Computed values

## dissociation of adsorbed HCHO into adsorbed CH₂ and O on C₆H₆-precovered Mo(110) (1.7 C₆H₆ per nm²), A = 1.75 nm²
optB88-vdW//rev-vdW-DF2 results
remark: the same calculation in rev-vdW-DF2 missed its lab check on clean surfaces' barriers; any barrier to entering the layer is left out
transition-state energy referenced to the vapour-phase reactant: -1.91 eV

## atomic carbon occupying a subsurface interstice of aluminum/ruthenium-terminated RuAl(110), 1.3 C atoms/nm², lowest-energy site 2.15–4.3 Å below the surface
RPBE on rescaled rev-vdW-DF2 geometries results
remark: the same calculation in rev-vdW-DF2 missed its lab check on pure metals
absorption energy E_abs (C from gaseous CH₄ minus 2 H₂, negative values exothermic): 2.54 eV
E − E(C on surface): 1.03 eV

## amorphous In₂O₃, In atom (bonded to 5 O; 3.20 Å from the defect) (the lower in coupling of 2 such) at interstitial H (charge -1; as H on metal; nearest metals In at 1.8 Å, In at 2.0 Å, In at 3.1 Å, In at 3.2 Å and In at 3.2 Å)
LAK on r2SCAN geometries results
remark: such values missed their lab check, which had only other elements; a learned potential made the glass; usually not the lowest form at this charge; the sign means little, as η is near 1
quadrupole coupling constant C_Q of ¹¹⁵In: -229 MHz

## IrF₆ adsorbed on B-precovered Ir(211) with 3.7 B atoms per nm², A = 1.09 nm²
RPBE//rev-vdW-DF2 results
remark: the same calculation in rev-vdW-DF2 missed its lab check on clean surfaces
surface binding energy of the adsorbate, Eb (negative if bound): -3.09 eV

## hydrogen interstitial (H_i) in a-In-Al-Zn-O with In:Al:Zn = 3:1:2, EF at the CBM, referenced to ½H₂
HSE06 (relaxed in HSE06) results
remark: a learned potential made the glass; not checked against measurements
SD of E_form over sites (charge state +1): 0.27 eV
SD over sites of the formation energy E_f in the -1 charge state (non-hydride configurations excluded at -1): 0.25 eV

## clean (0001) surface of ruthenium, band of the skeletal bend at N bonded to two C, Ru and Ta (mixed with the Ta-N stretch of N bonded to two C, Ru and Ta; rock of CH3 bonded to N; the higher in wavenumber of 2 such; 2 modes per cell) at the reacting site after the step Ta(NMe2)5 → Ta(NMe2)4* + NMe2*, simulation cell of 1.0 nm²
r2SCAN+rVV10 results
remark: such values missed their lab check in r2SCAN+rVV10; the product may have lower forms
ν̃_harm of the band's lowest-wavenumber component: 542 cm-1
harmonic wavenumber of the highest mode in the band: 553 cm-1

## interstitial H close to the interfaces between SiO₂ and both polar basal faces of 4H-SiC (model 3), 1.2 Å from interface 1 on the amorphous SiO₂ side, Si face (0001) of 4H-SiC, q = +1: 1 C bonds, q = -1: 1 Si bonds
HISS results
remark: one site in one model; the same calculation in HSE06 missed its lab check
(+1/0) charge transition level above the VBM of 4H-SiC: 2.05 eV
(0/-1) charge transition level above the VBM of 4H-SiC: 3.16 eV

## reaction AlH(acac)* → Al(acac)* + H* on Al/Cu-terminated θ-CuAl2(101), acac: acetylacetonate
rev-vdW-DF2 results
remark: this method missed its lab check
transition-state energy relative to the adsorbed reactant: 0.75 eV